Calculated properties

r²SCAN with a full core hole predicts that an O atom (neighbours Ga at 1.95 Å (which has 4 O), Zn at 2.04 Å (4 O), Zn at 2.07 Å (5 O), In at 2.10 Å (5 O)) in a-InGaZnO4 (defect-free quenched configuration #1, spectral broadening 1 eV, measured ZnO peak used as the energy calibration standard) (remark: not checked against measurements; a learned potential made the glass) has a peak cross-section of the O K-edge absorption (1st of 3 peaks) of 1.03 Mb, a peak cross-section of the O K-edge absorption (2nd of 3 peaks) of 0.90 Mb and a peak cross-section of the O K-edge absorption (3rd of 3 peaks) of 0.89 Mb.